Relaxed structures from a DFT study of a neutral P atom on N's site in clean AlN(10-10)

They can include metastable forms and reference structures, such as a clean host or a free molecule. Learned potentials proposed many of the starting structures, and made any amorphous part.

A slab (Al80H16N79P), relaxed in r2SCAN+rVV10 with the first 48 atoms held:
176
Lattice="12.4152 0 0 0 9.9456 0 0 0 25" pbc="T T F"
H 0 4.48 6
H 3.104 4.48 6
H 6.208 4.48 6
H 9.311 4.48 6
H 0 9.453 6
H 3.104 9.453 6
H 6.208 9.453 6
H 9.311 9.453 6
H 0 2.213 6.542
H 3.104 2.213 6.542
H 6.208 2.213 6.542
H 9.311 2.213 6.542
H 0 7.186 6.542
H 3.104 7.186 6.542
H 6.208 7.186 6.542
H 9.311 7.186 6.542
Al 0 0 7.501
Al 3.104 0 7.501
Al 6.208 0 7.501
Al 9.311 0 7.501
N 0 1.898 7.501
N 3.104 1.898 7.501
N 6.208 1.898 7.501
N 9.311 1.898 7.501
Al 0 4.973 7.501
Al 3.104 4.973 7.501
Al 6.208 4.973 7.501
Al 9.311 4.973 7.501
N 0 6.871 7.501
N 3.104 6.871 7.501
N 6.208 6.871 7.501
N 9.311 6.871 7.501
Al 1.552 2.486 8.397
Al 4.656 2.486 8.397
Al 7.76 2.486 8.397
Al 10.863 2.486 8.397
N 1.552 4.385 8.397
N 4.656 4.385 8.397
N 7.76 4.385 8.397
N 10.863 4.385 8.397
Al 1.552 7.459 8.397
Al 4.656 7.459 8.397
Al 7.76 7.459 8.397
Al 10.863 7.459 8.397
N 1.552 9.357 8.397
N 4.656 9.357 8.397
N 7.76 9.357 8.397
N 10.863 9.357 8.397
N 1.553 1.88 10.176
N 4.656 1.88 10.175
N 7.759 1.88 10.176
N 10.863 1.881 10.177
Al 1.554 4.949 10.184
Al 4.656 4.949 10.184
Al 7.758 4.949 10.184
Al 10.863 4.948 10.185
N 1.553 6.852 10.175
N 4.656 6.852 10.175
N 7.759 6.852 10.175
N 10.863 6.852 10.175
Al 1.552 9.922 10.183
Al 4.656 9.922 10.183
Al 7.759 9.922 10.183
Al 10.863 9.922 10.183
Al 0.001 2.471 11.081
Al 3.105 2.471 11.081
Al 6.207 2.471 11.081
Al 9.31 2.471 11.081
N 0.002 4.366 11.089
N 3.105 4.367 11.092
N 6.206 4.367 11.092
N 9.309 4.366 11.089
Al 0.001 7.443 11.079
Al 3.104 7.444 11.079
Al 6.207 7.444 11.079
Al 9.311 7.443 11.079
N 0 9.339 11.087
N 3.104 9.339 11.088
N 6.207 9.339 11.088
N 9.311 9.339 11.087
N 0.003 1.88 12.873
N 3.106 1.88 12.873
N 6.206 1.88 12.873
N 9.308 1.88 12.873
Al 0.005 4.952 12.88
Al 3.107 4.953 12.883
Al 6.204 4.953 12.883
Al 9.307 4.952 12.88
N 0.002 6.851 12.869
N 3.105 6.852 12.87
N 6.206 6.852 12.87
N 9.309 6.851 12.869
Al 0.001 9.926 12.877
Al 3.104 9.926 12.878
Al 6.207 9.926 12.878
Al 9.31 9.926 12.877
Al 1.556 2.471 13.767
Al 4.656 2.471 13.768
Al 7.756 2.471 13.767
Al 10.863 2.47 13.76
N 1.559 4.366 13.781
N 4.656 4.368 13.79
N 7.752 4.366 13.781
N 10.863 4.365 13.762
Al 1.553 7.443 13.761
Al 4.656 7.444 13.763
Al 7.758 7.443 13.761
Al 10.863 7.445 13.757
N 1.553 9.34 13.771
N 4.656 9.339 13.771
N 7.759 9.34 13.771
N 10.863 9.339 13.767
N 1.559 1.882 15.567
N 4.656 1.878 15.563
N 7.753 1.882 15.567
N 10.863 1.875 15.556
Al 1.559 4.942 15.586
Al 4.656 4.949 15.597
Al 7.752 4.942 15.586
Al 10.863 4.946 15.56
N 1.556 6.845 15.557
N 4.656 6.85 15.56
N 7.756 6.845 15.557
N 10.863 6.849 15.551
Al 1.552 9.922 15.575
Al 4.656 9.92 15.573
Al 7.759 9.922 15.575
Al 10.863 9.917 15.572
Al -0.001 2.48 16.418
Al 3.113 2.471 16.442
Al 6.198 2.471 16.442
Al 9.312 2.48 16.418
N 9.316 4.367 16.44
N 12.411 4.367 16.44
Al 0 7.452 16.411
Al 3.104 7.462 16.416
Al 6.207 7.462 16.416
Al 9.311 7.452 16.411
N 0 9.337 16.449
N 3.104 9.344 16.45
N 6.207 9.344 16.45
N 9.311 9.337 16.449
N 3.117 4.363 16.502
N 6.194 4.363 16.502
N 9.316 1.842 18.248
N 12.411 1.842 18.248
N 3.085 6.838 18.237
N 6.227 6.838 18.236
N 9.317 6.825 18.246
N 12.41 6.825 18.246
N 3.111 1.842 18.265
N 6.201 1.842 18.265
Al 9.34 4.925 18.308
Al 12.387 4.925 18.308
Al 3.106 9.878 18.327
Al 6.205 9.878 18.327
Al 9.315 9.896 18.324
Al 12.411 9.896 18.324
Al 3.015 4.949 18.358
Al 6.296 4.949 18.358
Al 1.545 2.574 18.904
Al 7.766 2.574 18.904
Al 10.863 2.584 18.896
Al 4.656 7.509 18.945
Al 1.539 7.572 18.894
Al 7.772 7.572 18.894
Al 10.863 7.565 18.894
Al 4.656 2.469 19.046
N 1.486 4.32 19.081
N 7.826 4.32 19.081
N 10.863 4.332 19.09
N 1.547 9.319 19.094
N 4.656 9.28 19.093
N 7.764 9.319 19.094
N 10.863 9.312 19.094
P 4.656 4.505 19.967

A slab (Al80H16N79P), relaxed in r2SCAN+rVV10 with the first 48 atoms held:
176
Lattice="12.4152 0 0 0 9.9456 0 0 0 25" pbc="T T F"
H 0 4.48 6
H 3.104 4.48 6
H 6.208 4.48 6
H 9.311 4.48 6
H 0 9.453 6
H 3.104 9.453 6
H 6.208 9.453 6
H 9.311 9.453 6
H 0 2.213 6.542
H 3.104 2.213 6.542
H 6.208 2.213 6.542
H 9.311 2.213 6.542
H 0 7.186 6.542
H 3.104 7.186 6.542
H 6.208 7.186 6.542
H 9.311 7.186 6.542
Al 0 0 7.501
Al 3.104 0 7.501
Al 6.208 0 7.501
Al 9.311 0 7.501
N 0 1.898 7.501
N 3.104 1.898 7.501
N 6.208 1.898 7.501
N 9.311 1.898 7.501
Al 0 4.973 7.501
Al 3.104 4.973 7.501
Al 6.208 4.973 7.501
Al 9.311 4.973 7.501
N 0 6.871 7.501
N 3.104 6.871 7.501
N 6.208 6.871 7.501
N 9.311 6.871 7.501
Al 1.552 2.486 8.397
Al 4.656 2.486 8.397
Al 7.76 2.486 8.397
Al 10.863 2.486 8.397
N 1.552 4.385 8.397
N 4.656 4.385 8.397
N 7.76 4.385 8.397
N 10.863 4.385 8.397
Al 1.552 7.459 8.397
Al 4.656 7.459 8.397
Al 7.76 7.459 8.397
Al 10.863 7.459 8.397
N 1.552 9.357 8.397
N 4.656 9.357 8.397
N 7.76 9.357 8.397
N 10.863 9.357 8.397
N 1.553 1.88 10.177
N 4.654 1.88 10.177
N 7.758 1.88 10.177
N 10.864 1.88 10.177
Al 1.553 4.948 10.183
Al 4.655 4.948 10.183
Al 7.759 4.949 10.182
Al 10.864 4.949 10.182
N 1.553 6.852 10.174
N 4.655 6.852 10.174
N 7.759 6.853 10.172
N 10.864 6.853 10.172
Al 1.553 9.922 10.185
Al 4.655 9.922 10.185
Al 7.758 9.923 10.185
Al 10.864 9.923 10.185
Al 0.002 2.469 11.083
Al 3.104 2.469 11.086
Al 6.205 2.469 11.083
Al 9.311 2.47 11.082
N 0.001 4.365 11.087
N 3.104 4.365 11.09
N 6.206 4.365 11.087
N 9.311 4.365 11.083
Al 0.001 7.445 11.076
Al 3.104 7.443 11.08
Al 6.207 7.445 11.076
Al 9.311 7.446 11.072
N 0.002 9.341 11.092
N 3.104 9.339 11.094
N 6.206 9.341 11.092
N 9.311 9.342 11.09
N 0.005 1.879 12.877
N 3.104 1.877 12.88
N 6.202 1.879 12.877
N 9.311 1.881 12.877
Al 3.104 4.95 12.88
Al 0.002 4.952 12.875
Al 6.205 4.952 12.875
Al 9.311 4.954 12.87
N 0.001 6.852 12.863
N 3.104 6.85 12.87
N 6.207 6.852 12.863
N 9.311 6.853 12.857
Al 0.004 9.926 12.886
Al 3.104 9.924 12.888
Al 6.203 9.926 12.886
Al 9.311 9.928 12.883
Al 7.762 7.448 13.747
Al 10.861 7.448 13.747
Al 1.554 2.465 13.778
Al 4.653 2.465 13.778
Al 7.754 2.47 13.766
Al 10.869 2.47 13.766
N 1.552 4.361 13.775
N 4.656 4.361 13.775
N 7.76 4.365 13.763
N 10.863 4.365 13.763
Al 1.55 7.445 13.757
Al 4.658 7.445 13.757
N 1.554 9.342 13.789
N 4.654 9.342 13.789
N 7.758 9.344 13.777
N 10.865 9.344 13.777
N 1.536 6.843 15.545
N 4.672 6.843 15.545
N 7.763 6.854 15.533
N 10.86 6.854 15.533
N 1.563 1.873 15.585
N 4.645 1.873 15.585
N 7.752 1.882 15.567
N 10.871 1.882 15.567
Al 1.543 4.944 15.572
Al 4.665 4.944 15.572
Al 7.761 4.95 15.557
Al 10.862 4.95 15.557
Al 1.566 9.914 15.608
Al 4.642 9.914 15.607
Al 7.756 9.925 15.586
Al 10.867 9.925 15.586
Al 3.104 2.495 16.45
Al 9.311 2.493 16.399
N 6.216 4.345 16.445
N 12.407 4.345 16.445
Al 3.104 7.423 16.393
Al 9.311 7.449 16.401
Al 6.22 7.487 16.395
Al 12.403 7.487 16.395
Al 0.011 2.457 16.456
Al 6.197 2.457 16.456
N 3.104 4.369 16.457
N 9.311 4.381 16.453
N 3.104 9.296 16.485
N 9.311 9.334 16.454
N 0.004 9.371 16.481
N 6.204 9.371 16.481
N 9.311 1.843 18.214
N 3.104 6.798 18.177
N 6.321 6.824 18.164
N 12.301 6.824 18.164
N 6.222 1.875 18.33
N 12.4 1.875 18.33
Al 3.104 4.928 18.298
Al 9.311 4.94 18.333
Al 6.314 4.986 18.251
Al 12.309 4.986 18.251
N 9.311 6.836 18.251
Al 9.311 9.907 18.318
Al 3.104 9.461 18.444
Al 0.048 9.866 18.402
Al 6.159 9.866 18.402
P 3.104 1.771 18.787
Al 7.805 2.572 18.891
Al 10.818 2.572 18.891
Al 1.489 7.273 18.926
Al 4.718 7.273 18.926
Al 7.783 7.613 18.885
Al 10.84 7.613 18.885
N 7.776 4.318 19.105
N 10.847 4.318 19.105
N 1.473 4.647 19.141
N 4.734 4.647 19.141
N 7.768 9.354 19.115
N 10.855 9.354 19.115
Al 1.273 2.884 19.183
Al 4.935 2.884 19.183
N 1.49 9.029 19.152
N 4.718 9.029 19.152

A slab (Al80H16N79P), relaxed in r2SCAN+rVV10 with the first 48 atoms held:
176
Lattice="12.4152 0 0 0 9.9456 0 0 0 25" pbc="T T F"
H 0 4.48 6
H 3.104 4.48 6
H 6.208 4.48 6
H 9.311 4.48 6
H 0 9.453 6
H 3.104 9.453 6
H 6.208 9.453 6
H 9.311 9.453 6
H 0 2.213 6.542
H 3.104 2.213 6.542
H 6.208 2.213 6.542
H 9.311 2.213 6.542
H 0 7.186 6.542
H 3.104 7.186 6.542
H 6.208 7.186 6.542
H 9.311 7.186 6.542
Al 0 0 7.501
Al 3.104 0 7.501
Al 6.208 0 7.501
Al 9.311 0 7.501
N 0 1.898 7.501
N 3.104 1.898 7.501
N 6.208 1.898 7.501
N 9.311 1.898 7.501
Al 0 4.973 7.501
Al 3.104 4.973 7.501
Al 6.208 4.973 7.501
Al 9.311 4.973 7.501
N 0 6.871 7.501
N 3.104 6.871 7.501
N 6.208 6.871 7.501
N 9.311 6.871 7.501
Al 1.552 2.486 8.397
Al 4.656 2.486 8.397
Al 7.76 2.486 8.397
Al 10.863 2.486 8.397
N 1.552 4.385 8.397
N 4.656 4.385 8.397
N 7.76 4.385 8.397
N 10.863 4.385 8.397
Al 1.552 7.459 8.397
Al 4.656 7.459 8.397
Al 7.76 7.459 8.397
Al 10.863 7.459 8.397
N 1.552 9.357 8.397
N 4.656 9.357 8.397
N 7.76 9.357 8.397
N 10.863 9.357 8.397
N 1.553 1.88 10.178
N 4.655 1.88 10.178
N 7.761 1.879 10.175
N 10.862 1.879 10.175
Al 1.552 4.948 10.184
Al 4.655 4.948 10.184
Al 7.765 4.951 10.178
Al 10.858 4.951 10.178
N 1.551 6.853 10.178
N 4.656 6.853 10.178
N 7.762 6.854 10.175
N 10.861 6.854 10.175
Al 1.552 9.922 10.185
Al 4.655 9.922 10.185
Al 7.761 9.922 10.184
Al 10.862 9.922 10.184
Al 3.104 2.473 11.086
Al 6.209 2.468 11.08
Al 9.311 2.47 11.083
Al 12.414 2.468 11.08
N 3.104 4.368 11.094
N 6.216 4.363 11.072
N 9.311 4.368 11.091
N 12.407 4.363 11.072
Al 3.104 7.441 11.085
Al 6.21 7.446 11.079
Al 9.311 7.445 11.084
Al 12.412 7.446 11.079
N 3.104 9.339 11.092
N 6.209 9.341 11.089
N 9.311 9.34 11.094
N 12.414 9.341 11.089
Al 6.233 4.951 12.849
Al 12.39 4.951 12.849
N 3.104 1.887 12.882
N 6.212 1.88 12.873
N 9.311 1.88 12.875
N 12.41 1.88 12.873
Al 3.104 4.944 12.893
Al 9.311 4.955 12.881
N 3.104 6.844 12.881
N 6.215 6.85 12.87
N 9.311 6.855 12.877
N 12.408 6.85 12.87
Al 3.104 9.932 12.882
Al 6.211 9.929 12.881
Al 9.311 9.926 12.887
Al 12.412 9.929 12.881
N 1.513 4.362 13.741
N 4.694 4.363 13.741
Al 1.546 2.458 13.782
Al 4.661 2.458 13.782
Al 7.761 2.471 13.771
Al 10.861 2.471 13.771
N 7.765 4.37 13.782
N 10.858 4.37 13.782
Al 7.76 7.445 13.774
Al 10.862 7.445 13.774
Al 1.548 7.457 13.751
Al 4.66 7.457 13.751
N 1.552 9.335 13.763
N 4.656 9.335 13.763
N 7.758 9.34 13.784
N 10.864 9.34 13.784
Al 1.358 5.027 15.488
Al 4.85 5.027 15.488
N 1.518 1.786 15.554
N 4.689 1.786 15.554
N 7.762 1.879 15.568
N 10.861 1.879 15.568
Al 7.793 4.945 15.596
Al 10.83 4.945 15.596
N 1.51 6.913 15.56
N 4.698 6.913 15.56
N 7.768 6.851 15.574
N 10.855 6.851 15.574
Al 1.531 9.84 15.586
Al 4.677 9.84 15.586
Al 7.763 9.925 15.59
Al 10.86 9.925 15.59
Al 0.004 2.476 16.429
Al 6.203 2.476 16.429
Al 9.311 2.48 16.435
Al 9.311 7.466 16.437
Al 3.104 2.162 16.456
N 6.268 4.367 16.491
N 9.311 4.362 16.483
N 12.355 4.367 16.491
Al 3.104 7.369 16.486
Al 6.235 7.469 16.458
Al 12.388 7.469 16.458
N 3.104 9.31 16.506
N 6.231 9.339 16.494
N 9.311 9.348 16.472
N 12.392 9.339 16.494
P 3.104 4.389 16.647
N 0.007 1.883 18.269
N 6.201 1.883 18.269
N 9.311 1.862 18.273
N 0.005 6.827 18.296
N 6.202 6.827 18.296
N 9.311 6.836 18.272
Al 9.311 9.909 18.35
N 3.104 1.795 18.357
Al 0.011 4.925 18.4
Al 6.196 4.925 18.4
Al 9.311 4.936 18.354
Al 3.104 9.866 18.423
Al 6.218 9.928 18.358
Al 12.405 9.928 18.358
N 3.104 6.878 18.46
Al 3.104 5.019 18.838
Al 1.562 2.605 18.945
Al 4.646 2.605 18.945
Al 7.76 2.611 18.917
Al 10.862 2.611 18.917
Al 7.763 7.573 18.927
Al 10.86 7.573 18.927
Al 1.515 7.61 18.987
Al 4.693 7.61 18.987
N 7.769 4.356 19.13
N 10.854 4.356 19.13
N 7.763 9.324 19.118
N 10.859 9.324 19.118
N 1.52 9.351 19.162
N 4.687 9.351 19.162
N 1.495 4.333 19.349
N 4.713 4.333 19.349

A slab (Al80H16N79P), relaxed in r2SCAN+rVV10 with the first 48 atoms held:
176
Lattice="12.4152 0 0 0 9.9456 0 0 0 25" pbc="T T F"
H 0 4.48 6
H 3.104 4.48 6
H 6.208 4.48 6
H 9.311 4.48 6
H 0 9.453 6
H 3.104 9.453 6
H 6.208 9.453 6
H 9.311 9.453 6
H 0 2.213 6.542
H 3.104 2.213 6.542
H 6.208 2.213 6.542
H 9.311 2.213 6.542
H 0 7.186 6.542
H 3.104 7.186 6.542
H 6.208 7.186 6.542
H 9.311 7.186 6.542
Al 0 0 7.501
Al 3.104 0 7.501
Al 6.208 0 7.501
Al 9.311 0 7.501
N 0 1.898 7.501
N 3.104 1.898 7.501
N 6.208 1.898 7.501
N 9.311 1.898 7.501
Al 0 4.973 7.501
Al 3.104 4.973 7.501
Al 6.208 4.973 7.501
Al 9.311 4.973 7.501
N 0 6.871 7.501
N 3.104 6.871 7.501
N 6.208 6.871 7.501
N 9.311 6.871 7.501
Al 1.552 2.486 8.397
Al 4.656 2.486 8.397
Al 7.76 2.486 8.397
Al 10.863 2.486 8.397
N 1.552 4.385 8.397
N 4.656 4.385 8.397
N 7.76 4.385 8.397
N 10.863 4.385 8.397
Al 1.552 7.459 8.397
Al 4.656 7.459 8.397
Al 7.76 7.459 8.397
Al 10.863 7.459 8.397
N 1.552 9.357 8.397
N 4.656 9.357 8.397
N 7.76 9.357 8.397
N 10.863 9.357 8.397
N 1.535 1.875 10.164
N 4.656 1.88 10.17
N 7.776 1.875 10.164
N 10.863 1.88 10.18
Al 4.656 4.95 10.185
Al 10.863 4.948 10.187
Al 1.546 4.952 10.182
Al 7.765 4.952 10.182
N 1.548 6.854 10.176
N 4.656 6.853 10.18
N 7.764 6.854 10.176
N 10.863 6.853 10.178
Al 1.548 9.918 10.187
Al 4.656 9.919 10.186
Al 7.763 9.918 10.187
Al 10.863 9.922 10.189
Al 3.081 2.467 11.045
Al 6.23 2.467 11.045
Al 9.315 2.468 11.091
Al 12.412 2.468 11.091
N -0.001 4.367 11.097
N 3.098 4.364 11.083
N 6.213 4.364 11.083
N 9.312 4.367 11.097
Al 3.099 7.447 11.081
Al 6.212 7.447 11.081
Al 9.314 7.443 11.088
Al 12.413 7.443 11.089
N -0.001 9.34 11.101
N 3.102 9.339 11.092
N 6.209 9.339 11.092
N 9.312 9.34 11.101
N 3.078 1.877 12.821
N 6.234 1.877 12.821
N 9.313 1.881 12.886
N 12.413 1.881 12.886
Al 9.314 4.949 12.891
Al 12.412 4.949 12.891
Al 3.076 4.966 12.871
Al 6.235 4.966 12.871
N 3.078 6.847 12.869
N 6.234 6.847 12.869
N 9.314 6.852 12.882
N 12.412 6.852 12.882
Al 0 9.929 12.896
Al 3.114 9.914 12.894
Al 6.197 9.914 12.894
Al 9.311 9.929 12.896
Al 4.656 2.568 13.547
N 4.656 4.437 13.741
Al 1.554 2.459 13.791
Al 7.757 2.459 13.791
Al 10.863 2.468 13.786
N 1.548 4.357 13.793
N 7.763 4.357 13.793
N 10.863 4.366 13.797
Al 4.656 7.364 13.751
Al 10.863 7.444 13.78
Al 1.544 7.455 13.778
Al 7.767 7.455 13.777
N 4.656 9.243 13.755
N 10.863 9.34 13.795
N 1.555 9.352 13.799
N 7.756 9.352 13.799
P 4.656 1.843 15.628
N 1.479 1.873 15.604
N 7.833 1.873 15.603
N 10.863 1.869 15.585
Al 4.656 4.883 15.611
Al 10.863 4.948 15.603
Al 1.511 4.962 15.588
Al 7.8 4.962 15.588
N 1.519 6.843 15.566
N 4.656 6.829 15.59
N 7.793 6.843 15.566
N 10.863 6.851 15.582
Al 4.656 9.563 15.619
Al 1.556 9.905 15.62
Al 7.756 9.905 15.62
Al 10.863 9.915 15.605
Al 9.319 7.461 16.449
Al 12.407 7.461 16.449
Al 9.353 2.476 16.473
Al 12.374 2.476 16.473
N 9.325 4.362 16.497
N 12.401 4.362 16.497
N 3.046 4.459 16.525
N 6.266 4.459 16.525
Al 3.069 7.349 16.476
Al 6.242 7.349 16.476
N 3.055 9.222 16.52
N 6.256 9.222 16.52
N 9.318 9.341 16.498
N 12.408 9.341 16.498
Al 2.862 2.6 16.607
Al 6.449 2.6 16.607
N 9.327 1.852 18.322
N 12.399 1.852 18.322
N 0.002 6.823 18.283
N 3.103 6.817 18.345
N 6.208 6.817 18.345
N 9.309 6.823 18.283
N 3.028 1.848 18.379
N 6.283 1.848 18.379
Al 3.095 4.932 18.422
Al 6.216 4.932 18.422
Al 9.314 4.928 18.368
Al 12.413 4.928 18.368
Al 3.081 9.889 18.366
Al 6.23 9.889 18.366
Al 9.319 9.893 18.379
Al 12.408 9.893 18.379
Al 4.656 2.548 18.884
Al 4.656 7.594 18.939
Al 10.863 7.554 18.932
Al 10.863 2.603 18.967
Al 1.543 7.567 18.95
Al 7.769 7.567 18.95
Al 1.503 2.581 19.058
Al 7.808 2.581 19.058
N 4.656 4.296 19.115
N 10.863 4.353 19.147
N 4.656 9.345 19.119
N 10.863 9.299 19.147
N 1.533 4.34 19.167
N 7.779 4.34 19.167
N 1.537 9.312 19.159
N 7.774 9.312 19.159

A slab (Al80H16N79P), relaxed in r2SCAN+rVV10 with the first 48 atoms held:
176
Lattice="12.4152 0 0 0 9.9456 0 0 0 25" pbc="T T F"
H 0 4.48 6
H 3.104 4.48 6
H 6.208 4.48 6
H 9.311 4.48 6
H 0 9.453 6
H 3.104 9.453 6
H 6.208 9.453 6
H 9.311 9.453 6
H 0 2.213 6.542
H 3.104 2.213 6.542
H 6.208 2.213 6.542
H 9.311 2.213 6.542
H 0 7.186 6.542
H 3.104 7.186 6.542
H 6.208 7.186 6.542
H 9.311 7.186 6.542
Al 0 0 7.501
Al 3.104 0 7.501
Al 6.208 0 7.501
Al 9.311 0 7.501
N 0 1.898 7.501
N 3.104 1.898 7.501
N 6.208 1.898 7.501
N 9.311 1.898 7.501
Al 0 4.973 7.501
Al 3.104 4.973 7.501
Al 6.208 4.973 7.501
Al 9.311 4.973 7.501
N 0 6.871 7.501
N 3.104 6.871 7.501
N 6.208 6.871 7.501
N 9.311 6.871 7.501
Al 1.552 2.486 8.397
Al 4.656 2.486 8.397
Al 7.76 2.486 8.397
Al 10.863 2.486 8.397
N 1.552 4.385 8.397
N 4.656 4.385 8.397
N 7.76 4.385 8.397
N 10.863 4.385 8.397
Al 1.552 7.459 8.397
Al 4.656 7.459 8.397
Al 7.76 7.459 8.397
Al 10.863 7.459 8.397
N 1.552 9.357 8.397
N 4.656 9.357 8.397
N 7.76 9.357 8.397
N 10.863 9.357 8.397
N 1.529 1.874 10.141
N 4.679 1.874 10.141
N 7.761 1.883 10.184
N 10.862 1.883 10.184
Al 7.762 4.945 10.191
Al 10.86 4.945 10.191
Al 1.524 4.966 10.18
Al 4.684 4.966 10.18
N 1.525 6.849 10.174
N 4.682 6.849 10.174
N 7.762 6.853 10.181
N 10.861 6.853 10.181
Al 1.563 9.905 10.197
Al 4.645 9.905 10.197
Al 7.759 9.925 10.192
Al 10.864 9.925 10.192
Al 3.104 2.571 10.874
Al -0.001 2.458 11.111
Al 6.209 2.458 11.111
Al 9.311 2.467 11.096
N 3.104 4.442 11.061
N 6.212 4.358 11.11
N 9.311 4.367 11.109
N 12.411 4.358 11.11
Al 3.104 7.359 11.07
Al 9.311 7.443 11.094
Al 6.218 7.453 11.095
Al 12.405 7.453 11.095
N 3.104 9.235 11.066
N 9.311 9.34 11.105
N 0.001 9.351 11.113
N 6.206 9.351 11.113
P 3.104 1.843 12.929
N 6.285 1.876 12.918
N 9.311 1.871 12.89
N 12.338 1.876 12.918
Al 3.104 4.89 12.918
Al 6.246 4.967 12.896
Al 9.311 4.957 12.904
Al 12.377 4.967 12.896
N 3.104 6.834 12.905
N 6.238 6.846 12.882
N 12.385 6.846 12.882
N 9.311 6.855 12.893
Al 3.104 9.569 12.915
Al 0.001 9.914 12.921
Al 6.207 9.914 12.921
Al 9.311 9.919 12.903
Al 7.808 2.468 13.812
Al 10.815 2.468 13.812
N 1.496 4.443 13.846
N 4.712 4.443 13.846
N 7.775 4.364 13.817
N 10.848 4.364 13.817
Al 1.516 7.357 13.82
Al 4.691 7.357 13.82
Al 7.769 7.449 13.798
Al 10.854 7.449 13.798
N 1.504 9.234 13.838
N 4.703 9.234 13.838
N 7.768 9.339 13.815
N 10.855 9.339 13.815
Al 1.319 2.574 13.945
Al 4.889 2.574 13.945
N 7.774 1.878 15.619
N 10.849 1.878 15.619
Al 7.765 4.946 15.625
Al 10.858 4.946 15.625
N 1.547 6.844 15.638
N 4.661 6.844 15.638
N 7.761 6.85 15.599
N 10.862 6.85 15.599
Al 1.538 9.907 15.616
Al 4.669 9.907 15.616
Al 7.766 9.915 15.624
Al 10.857 9.915 15.624
N 1.494 1.876 15.681
N 4.713 1.876 15.681
Al 1.54 4.958 15.665
Al 4.668 4.958 15.665
Al 3.104 2.468 16.463
Al 6.249 2.477 16.534
Al 9.311 2.484 16.495
Al 12.373 2.477 16.534
N 3.104 4.356 16.505
N 6.225 4.364 16.526
N 9.311 4.369 16.516
N 12.397 4.364 16.526
Al 3.104 7.466 16.471
Al 6.218 7.459 16.476
Al 9.311 7.454 16.467
Al 12.405 7.459 16.476
N 6.219 9.341 16.516
N 9.311 9.339 16.514
N 12.403 9.341 16.516
N 3.104 9.353 16.494
N 3.104 1.852 18.314
N 9.311 1.854 18.334
N 3.104 6.823 18.307
N 6.213 6.825 18.314
N 9.311 6.825 18.304
N 12.41 6.825 18.314
N 6.225 1.851 18.357
N 12.398 1.851 18.357
Al 3.104 4.923 18.384
Al 6.215 4.928 18.398
Al 9.311 4.929 18.39
Al 12.408 4.928 18.398
Al 3.104 9.9 18.377
Al 6.214 9.895 18.395
Al 9.311 9.896 18.393
Al 12.409 9.895 18.395
Al 1.552 7.562 18.948
Al 4.656 7.562 18.948
Al 1.553 2.59 18.957
Al 4.655 2.59 18.957
Al 7.769 2.596 18.998
Al 10.853 2.596 18.998
Al 7.763 7.562 18.957
Al 10.86 7.562 18.957
N 1.551 4.341 19.149
N 4.657 4.341 19.149
N 1.554 9.311 19.143
N 4.654 9.311 19.143
N 7.765 4.348 19.171
N 10.858 4.348 19.171
N 7.763 9.309 19.163
N 10.86 9.309 19.163
